r²SCAN+rVV10 gives TlPbPO4 (#11) a nearest neighbours (P–O) of 1.53 Å, a nearest neighbours (Pb–O) of 2.35 Å and a nearest neighbours (Tl–O) of 2.74 Å.
r²SCAN+rVV10 gives the (0001) surface of Ba5As3 (P63/mcm) (ending in half a plane of Ba over Ba3As3) an outer atoms move out from slab middle (Ba) of -0.16 Å.
hybrid DFT (HSE06) predicts that the (10-11) surface of Ba2LaFe3O9 (P-3m1) (ending in half a plane of FeO2 over Ba, from the bulk band edges) has an electron affinity of 4.4 eV.
r²SCAN+rVV10 with HSE06 band edges predicts that a F dopant on a S site in RbSbS2 (#2) (Wyckoff 2i, x = 0.33, y = 0.98, z = 0.37, growth conditions giving the defect its lowest formation energy) has a formation energy with Fermi level in mid gap of 0.67 eV.
r²SCAN with HSE06 band edges predicts that a S dopant on an O site in baddeleyite-type TiO2 (Wyckoff 4e, x = 0.05, y = 0.74, z = 0.54) (remark: further charges may be stable) has a transition level above valence band (+4/0) of 2.09 eV and a transition level below conduction band (+4/0) of 1.75 eV.
DFT (r2SCAN) gives Sc6WO12(11-20) (#148) (Sc termination above O, O, Sc and O, from the bulk band edges) an ionization potential of 5.3 eV.
DFT (r2SCAN) gives a neutral Ru vacancy in low-temperature Ru2Ge3 (4c position, (x, y, z) = (0, 0.04, 0.25), ruthenium-rich environment) a formation energy of 2.6 eV.
r²SCAN+rVV10 gives the (101) surface of Cu2MgSnTe4 (I-42m) (ending in half a plane of Mg over Te) a tensile surface stress averaged over directions of -0.1 N/m.